| formula | case | method | remark | result |
|---|---|---|---|---|
| bare AlSb(110) surface | neutral In atom on Al's site, 1.61 nm² supercell | r2SCAN+rVV10 | - | top-layer In Bader charge 0.49 e; second-layer In Bader charge 0.49 e; QTAIM charge of the In atom in the third atomic layer 0.50 e; indium Bader charge, fourth atomic layer 0.52 e; Bader charge of In in the sixth atomic layer 0.52 e |
| amorphous InGaZnO_x (In/Ga/Zn molar ratio 4/1/1) | In atom (bonded to 6 O; 2.68 Å from the defect) at interstitial H (charge +1; as a hydroxyl; nearest metals In at 2.5 Å, In at 2.6 Å, In at 2.6 Å, In at 2.7 Å and Ga at 2.8 Å) | r2SCAN | such values missed their lab check, which had only other elements; a learned potential made the glass | indium-115 quadrupolar coupling C_Q -106 MHz; EFG asymmetry parameter η 0.81 |
| baddeleyite-type HfO2 | nearest-neighbor Lu_Hf–Ti_Hf pair, charge 0, spin 1/2, about C1 symmetry, nucleus: Hf with 7 O at 2.04 to 2.23 Å, 2.23 Å from the atom with the most spin | HSE06 | hardly checked against measurements for such a metal; the isotropic part lacks core polarization | principal component of A(¹⁷⁷Hf) with the smallest absolute value -13.3 MHz; ¹⁷⁷Hf principal hyperfine coupling constant (middle by magnitude) -13.8 MHz; hafnium-177 hyperfine interaction tensor eigenvalue farthest from zero -15.6 MHz |
| diffusion of the pair of substitutional Mn and a vacancy on Ni sites along the Σ5 (310)[001] symmetric tilt grain boundary in CsCl-type NiAl | - | r2SCAN | not checked against measurements | defect segregation energy with respect to bulk NiAl (negative = bound) -1.15 eV |